Calculated properties

Within r2SCAN meta-GGA, a Bi_Sn center in MgGa2SnN4 in #121 (substitution level 1/4) is found to have a ΔE_sub of 2.88 eV. Within HSE12, FeCoPt3Ni4 in #8 is found to have a magnetic moment of 1.18 μ_B/atom. the alpha-Sr2VO4 (001) surface in #139 (18.9 Å thick layer) was studied in DFT (PBEsol) (remark: doubtful: differences from other cells or methods may come from unequal k-meshes, smearings or other settings), where its maximum atom-resolved spin moment equals 0.545 μB. Within v2-sregTM, a neutral He_i center in TiTaW14 in #65 (32-atom host supercell) is found to have a density of states within about 0.4 eV of the Fermi energy of 0.395 states/eV per atom. Within DFT (PBEsol), Cr substituting for Ti (site 1 of 2) in D024 TiPd3 in P63/mmc (1 in 12) is found to have a ΔE_sub of 2.44 eV. Y2Ag2ZrTiS8 in C2/m was studied in SCAN, where its hole effective mass (harmonic mean over directions) equals 0.390 m0 and its ΔH_mix relative to YAgZrS4 (Imma) and YAgTiS4 (Imma) equals 3.991 meV/atom. The (110) surface of ZrRh5In4 in P4/mmm (9.2 Å film) was studied in r2SCAN meta-GGA, where its work function equals 4.57 eV. Within DFT-LDA, CuAgZnSiS4 in #7 is found to have a computed electronic band gap of 1.13 eV. A neutral Zn_Pd center in MgLaPd2Zn in #119 (25-atom simulation cell, with respect to the elemental phases) was studied in BEEF-vdW (remark: doubtful: it includes the strain energy of another functional's geometry), where its formation enthalpy equals 0.99 eV. Within DFT (PBEsol), Sr substituting for Y (15-fold site) in Y5Si3 in P63/mcm (1 in 20) is found to have a density of states within about 0.4 eV of the Fermi energy of 0.688 states/eV per atom. A Mo_Fe center (site 1 of 4) in Fe4Co4PtNi in #99 (substitution level 1/16) was studied in r2SCAN meta-GGA, where its a-axis length equals 2.861 Å, its c equals 14.51 Å, its average distance from the dopant site to its 8 nearest neighbors equals 2.510 Å and its per-atom volume change ΔV/V_0 equals 1.174 %. the KLiZnTe2 (100) surface in #119 (8.7 Å thick layer) was studied in HSEsol, where its computed electronic band gap equals 2.05 eV. The (110) surface of CaMgAuAl in C2/m (8.1 Å film) was studied in DFT (PBEsol), where its surface formation energy equals 1.17 J/m2. Within HSE06 hybrid DFT, a Be_Cd center in chalcopyrite cadmium silicon arsenide (substitution level 1/8) is found to have an a-axis length of 5.831 Å, a c of 10.97 Å, an average distance from the dopant site to its 4 nearest neighbors of 2.392 Å and a per-atom volume change ΔV/V_0 of -2.655 %. A (11-20) surface slab of LaIrZn (thickness of about 11 Å, with substitution of the outermost Ir by Co) was studied in N12, where its computed electronic band gap equals 0.00 eV. Within SG4, PtCu4 in I4/mmm (remark: doubtful: it includes the strain energy of another functional's geometry) is found to have a formation energy per atom of -0.05 eV per atom. Within DFT-LDA, Te substituting for I (site 2 of 2) in K2ScTlI6 in R3 (1 in 24) (remark: doubtful: it includes the strain energy of another functional's geometry) is found to have a ΔE_sub of 2.49 eV. Within r2SCAN meta-GGA, an O_C center in MgScZr2C in #123 (substitution level 1/6) is found to have a density of states within about 0.4 eV of the Fermi energy of 0.531 states/eV per atom. Within DFT (PBEsol), the AgAuAl2O4 (11-20) surface in #187 (4.3 Å thick layer) is found to have a surface formation energy of 1.48 J/m2. A neutral V_Al center (next to 4 Al and 12 Mn) in HfMn8Al3 in #156 (36-atom host supercell) was studied in r2SCAN meta-GGA (remark: doubtful), where its density of states within about 0.4 eV of the Fermi energy equals 0.768 states/eV per atom, its near-E_F spin polarization equals -29.72 %, its net magnetic moment of the simulation cell (spin only) equals 25 μB and its maximum atom-resolved spin moment equals 3.288 μB. La2MnGaO6 in #148 was studied in r2SCAN meta-GGA, where its density of states within about 0.4 eV of the Fermi energy equals 0.174 states/eV per atom, its near-E_F spin polarization equals 100 % and its maximum atom-resolved spin moment equals 3.513 μB. Within HISS, the CsScS2 (11-20) surface in #160 (5.7 Å thick layer) is found to have a computed minimum direct energy gap of 3.248 eV. Within DFT (PBEsol), Nb3V2Ru3 in #38 is found to have a formation energy per atom of -0.23 eV per atom. Cd substituting for Ag (3-fold site) in Ag5Pb2O6 in P-31m (1 in 10) was studied in r2SCAN meta-GGA, where its a-axis length equals 5.958 Å, its c equals 6.491 Å, its average distance from the dopant site to its 3 nearest neighbors equals 2.215 Å and its per-atom volume change ΔV/V_0 equals 0.719 %.